First-principles data

According to GGA-PBEsol, AlTaO4 (C2/m) (-2% biaxial strain in the (001) plane) has a hole effective mass (harmonic mean over directions) of 2.463 m0, a strain energy per atom of 12.86 meV/atom and a mean in-plane normal stress in the tension-positive convention of -8.639 GPa. At the GGA-PBE level, rocksalt CaS (Fm-3m) (+1.5% biaxial strain in the (001) plane, other dimensions held) shows a hole effective mass (harmonic mean over directions) of 0.514 m0, a strain energy per atom of 4.324 meV/atom and a mean in-plane normal stress in the tension-positive convention of 2.005 GPa. At the DFT-LDA level, AlF$_{4}$Li (R-3m) shows a hole effective mass (harmonic mean over directions) of 2.388 m0. At the revTPSS level, NaCrO2 (C2/m) shows a hole effective mass (harmonic mean over directions) of 2.464 m0 and a max. atomic spin moment m$_{s}$ of 2.748 μ_B. According to r²SCAN, Mg$_{2}$O$_{8}$Te$_{3}$ (C2/c) has a hole effective mass (harmonic mean over directions) of 1.343 m0. At the GGA-PBEsol level, ordered AlP$_{0.4}$As$_{0.6}$ (R3m) shows a hole effective mass (harmonic mean over directions) of 0.302 m0. According to PBE+D3(BJ), BiBr$_{8}$Nb (C2/m) has a hole effective mass (harmonic mean over directions) of 0.513 m0, an isotropic shear modulus μ (Hill approximation) of 6.76 GPa, a VRH Young's modulus of 17.30 GPa and a ν$_{H}$ of 0.280. At the GGA-PBE level, GeN$_{2}$Zn (R-3m) shows a hole effective mass (harmonic mean over directions) of 0.644 m0, an isotropic shear modulus μ (Hill approximation) of 82.73 GPa, a VRH Young's modulus of 217.0 GPa, a C$_{11}$ of 400.4 GPa and a C$_{12}$ of 115.2 GPa.